Calculated properties

* bare monoclinic HfO2(001), B atom (bonded to 3 Cl, and to O of the surface) of intact adsorbed BCl3, coverage 0.95 per nm²: r²SCAN on r²SCAN+rVV10 geometries (remark: the surface is metastable, as it has a lower form; at best metastable, as a reacted form is lower; a bond of the surface opens) Bader charge on B in the ground state 2.12 e, Q$_{Bader}$ of B (final state, incl. core-hole charge) 1.08 e, gain in QTAIM electron population of the adsorbate due to the core hole (exaggerates the charge transfer) 0.52
* excess boron atom in a-TiSi, in one cell, at the most stable site, with nearby atoms Si 2.06, Si 2.08, Ti 2.19, Ti 2.26, Ti 2.27, Ti 2.37, Ti 2.38 Å away: r2SCAN (remark: a learned potential made the glass) Bader atomic charge q(B) -1.92 e, approximate partial atomic volume of boron 4.3 Å3, maximum atomic displacement in the host (occurring for Ti) 0.33 Å
* excess boron atom in a-WSi$_{2}$, in one cell, at the highest saddle of the easiest endless path, with nearby atoms Si 1.96, W 2.08, W 2.13, W 2.18 Å away: r2SCAN (remark: a learned potential made the glass) Bader atomic charge q(B) -1.07 e, approximate partial atomic volume of boron 14.2 Å3, maximum atomic displacement in the host (occurring for Si) 0.47 Å
* hexagonal BN, complex formed by antisite B on the N sublattice and Al substituting for B, at the measured lattice, charge -2, atom: B with 3 B at 1.60 to 1.79 Å and 1 Al at 1.88 Å, part of the defect: r2SCAN ground-state Bader charge of B -0.23 e, defect-induced change in the Bader charge on boron -2.45 e
* trigonal tantalum carbide (Ta$_{2}$C) (P$\bar{3}$m1, trigonal), interstitial B (B$_{i}$) diffusion, at the highest saddle for diffusion within the (001) plane, B next to 2 Ta: r2SCAN q$_{Bader}$(B) -1.33 e, volume of the B atom's Bader basin 11.8 Å3
* B on Ni's site in amorphous Ni50Ta50, mean over sites: r2SCAN (remark: a learned potential made the glass) QTAIM charge of B -1.03 e, V$_{B}$(B) 10.7 Å3, local magnetic moment of B 0 μB, nearest-neighbor distance of B 2.12 Å